Simulation summary

- InGaZnO₄ (amorphous, low density, 4.75 g/cm³), Zn atom (bonded to 4 O; 2.51 Å from the defect) at interstitial H (charge +1; as a hydroxyl; nearest metals Ga at 2.4 Å, Zn at 2.5 Å, Zn at 2.7 Å, Zn at 2.7 Å and Zn at 3.2 Å): r2SCAN (remark: not checked against measurements; a learned potential made the glass; without the cell's charged background, about 0.2 eV higher per unit of positive charge; with the core hole its sign may differ) initial-state chemical shift of the Zn 1s binding energy from its mean in the defect-free film -0.03 eV, change in the atom's initial-state Zn 1s binding energy on introducing the defect 0.34 eV